We ran r2SCAN+rVV10//rev-vdW-DF2 on SiCl4(ads) → SiCl3(ads) + Cl(ads) on Si-terminated NiSi2(111) (remark: not checked against measurements) and found that its reaction energy at infinite separation of the adsorbed species is -1.16 eV.